Computed values

MgCaO2 (magnesium calcium oxide) (space group R-3m), (0001) in-plane biaxial strain of -1.6% by DFT-LDA -> energy relative to the unstrained cell 5.611 meV/atom, mean in-plane stress, positive in tension -5.158 GPa
corundum-type diindium trioxide (space group R-3c), (11-20) in-plane biaxial strain of -0.75% by DFT (PBEsol) -> energy relative to the unstrained cell 1.082 meV/atom, mean in-plane stress, positive in tension -1.813 GPa
tetragonal yttrium disilicide, (110) in-plane biaxial strain of -1.5% by PET-OMat-S (machine-learned potential) -> energy relative to the unstrained cell 4.473 meV/atom, mean in-plane stress, positive in tension -2.518 GPa
Ti2GaN (titanium gallium nitride) (space group R-3m), shear strain of +2.25% between the [1-100] and [0001] directions by PET-OMat-S (machine-learned potential) -> energy relative to the unstrained cell 1.857 meV/atom, shear stress 2.014 GPa
ordered In0.5Al0.5P0.5As0.5 (space group Pmm2), -1.5% [001] uniaxial strain by DFT-LDA -> energy relative to the unstrained cell 1.016 meV/atom, uniaxial stress, positive in tension -0.889 GPa
Sn3Pb3S2Se4 (space group C2), under biaxial strain of +1% in the (010) plane, other dimensions fixed by r2SCAN+SOC -> energy relative to the unstrained cell 1.833 meV/atom, mean in-plane stress, positive in tension 1.026 GPa
LaFBr2 (space group P63/mmc), +0.75% [11-20] uniaxial strain by r2SCAN+rVV10 -> energy relative to the unstrained cell 0.348 meV/atom, uniaxial stress, positive in tension 0.554 GPa
Sr2ZnTe2F2 (space group P-4m2), (100) in-plane biaxial strain of +3.6% by r2SCAN meta-GGA -> energy relative to the unstrained cell 18.88 meV/atom, mean in-plane stress, positive in tension 3.320 GPa
Rh-Sn-Pb compound Rh4Sn3Pb5 (space group P-43m), +2.4% [110] uniaxial strain by HSE06 hybrid DFT -> energy relative to the unstrained cell 2.828 meV/atom, uniaxial stress, positive in tension 1.834 GPa
Zn3S2Te (space group I-4m2), under biaxial strain of +3.6% in the (001) plane, other dimensions fixed by DFT (PBEsol) -> energy relative to the unstrained cell 21.66 meV/atom, mean in-plane stress, positive in tension 4.609 GPa
Ga2S2Te (space group I41md), +3% uniaxial strain along [100] by WC -> energy relative to the unstrained cell 3.346 meV/atom, uniaxial stress, positive in tension 1.501 GPa
VRhZn (space group P4/nmm), -2% biaxial strain in the (001) plane by r2SCAN+D3(BJ)-ATM -> energy relative to the unstrained cell 9.151 meV/atom, mean in-plane stress, positive in tension -5.457 GPa
ordered Cd0.25Hg0.25Zn0.5S (space group Cm), +1.5% [010] uniaxial strain by r2SCAN meta-GGA -> energy relative to the unstrained cell 1.000 meV/atom, uniaxial stress, positive in tension 0.948 GPa
ordered Cd0.2Zn0.8Se0.8Te0.2 (space group R3m), (11-20) in-plane biaxial strain of -0.8% by Stillinger-Weber (force field) -> energy relative to the unstrained cell 1.141 meV/atom, mean in-plane stress, positive in tension -0.933 GPa
CaZrGeO5 (space group C2/c), (001) in-plane biaxial strain of -1.6% by CHGNet 0.3.0 (machine-learned potential) -> energy relative to the unstrained cell 3.713 meV/atom, mean in-plane stress, positive in tension -2.715 GPa
ordered Mg0.5Zn0.5O (space group P4/nmm), (001) in-plane biaxial strain of -1% by rigid-ion Morse (force field) -> energy relative to the unstrained cell 2.041 meV/atom, mean in-plane stress, positive in tension -3.615 GPa